Computed values

Within r²SCAN, the (10-1) face of Nb₂S₃ (P2₁/m) is found to have a surface formation energy of 0.2 J/m^2.
Within r²SCAN, Ni₇YO₁₂ (Im-3) is found to have a formation enthalpy of -1.4 eV per atom.
Within r²SCAN, Ga2HfO5 (Cmcm) is found to have a B0 of 170 GPa.
Within r²SCAN, the neutral point defect Vac_N in In₄Cu₃Sr₈N₅ (Immm) (N-rich conditions) is found to have a defect formation enthalpy ΔHf of 2.4 eV.